DFT results

formula  space group  method  remark  mixing energy relative to TaVN2 and TaNbN2 in the P-6 structure [meV/atom]
Ta3NbV2N6  P3  revTPSS  doubtful: it includes the strain energy of another functional's geometry  10.75